First-principles data

Li<sub>2</sub>SiSe<sub>3</sub> in No. 44 by DFT (PBEsol) => heat of formation -0.83 eV/atom